crystal  space group  method  result
AlAu2Pd4  #1  r2SCAN  DOS(E_F) (with SOC) 0.35 per eV per atom
Ag7TeSe3  #8  r2SCAN  Fermi-level density of states 0.52 per eV per atom
PuKCs2Cl6  #14  r2SCAN+U  Pu-projected spin moment magnitude from a calculation with spin-orbit coupling 4.55 μ_B; net μ_spin (SOC) 4.85 μB per formula unit
Ge  #139  r2SCAN  average atomic basin volume of germanium from Bader analysis 24.2 Å^3
AlZn12Ag3  #123  r2SCAN  CIELAB lightness L* 94; redness (a*) 1; b* 5; chroma C* 5
CsFeF4  P4/nmm  r2SCAN+U  ab-plane hole mass 4.1 mₑ
Ti6NbIn3  P21/m  r2SCAN  Ti 3d contribution to N(E_F) in states per eV per Ti atom 0.82; Nb 4d contribution to N(E_F) in states per eV per Nb atom 0.50; In 5s contribution to N(E_F) in states per eV per In atom 0.009; In 5p contribution to N(E_F) in states per eV per In atom 0.17
Ti3O  #65  r2SCAN  elastic constant C11 267 GPa; elastic constant C12 87.6 GPa; elastic constant C13 61.5 GPa; elastic constant C22 337 GPa; elastic constant C23 85.4 GPa; elastic constant C33 348 GPa
CaRaBr4  #13  r2SCAN+rVV10  V_zz(Ra) -6.94 ×10²¹ V/m²; quadrupole asymmetry parameter for radium 0.46; V_zz(Ca) 1.09 ×10²¹ V/m²; quadrupole asymmetry parameter for calcium 0.90; unsigned quadrupole coupling constant (QCC) of Ca 1.08 MHz; highest-frequency Ca NQR line 0.211 MHz
Ga4Zn3AuY2  #115  r2SCAN  hyperbolic bandwidth 0.00 eV; interband ε_2 averaged over 800–2500 nm 34
Ga2ZnAg8  #12  r2SCAN  minimum silver–gallium bond distance d_min 2.75 Å; minimum silver–zinc bond distance d_min 2.78 Å
Ru2Zr3Sc2  #12  r2SCAN  interband ε_2 averaged over 800–2500 nm 42
CrRa2N3  #2  r2SCAN  electron band mass 1.20 mₑ
MnCdTl2Cl6  #148  r2SCAN+U+rVV10 shifted to the HSE06 gap  n_o(589 nm) 2.03; refractive index n_c at 589 nm 2.00
VNa2KF6  #14  r2SCAN+U  minimum vanadium–fluorine bond distance d_min 1.92 Å; minimum sodium–fluorine bond distance d_min 2.24 Å; minimum potassium–fluorine bond distance d_min 2.44 Å
TaSi  Immm  r2SCAN  n(Ta 5d) per atom summed over filled states 4.2; E_F-referenced center of mass of the occupied Ta 5d partial DOS -2.36 eV; n(Si 3p) per atom summed over filled states 2.8; E_F-referenced center of mass of the occupied Si 3p partial DOS -3.73 eV